DFT results

Ru₂Al₃ [I4/mmm], vacancy-mediated rhodium diffusion, on Ru's site, paired with a vacancy of Ru | optB86b-vdW on r2SCAN geometries (remark: not checked against measurements) | binding energy of the solute–vacancy pair (positive values mean binding) 0.07 eV